DFT results

Mo(110)-(2×1)-O (θ = 1/2, 3-fold hollow sites), surface Mo atom (bonded to O, H and 10 Mo; 1.2 Å below the adsorbate-free surface's top heavy atom; one of 2 alike) beside reacted SiH2(NEt2)2 (split into C8H21N2Si (on O) and H (on Mo)), θ = 0.55 nm⁻² by RPBE ΔSCF on r2SCAN+rVV10 geometries (remark: its lab check passed, but had no case like this; other products may be lower) -> Mo 3d5/2 binding energy (referenced to the Fermi level, calibrated to one measured line) 227.98 eV, XPS chemical shift of Mo 3d5/2 from the substrate component 0.08 eV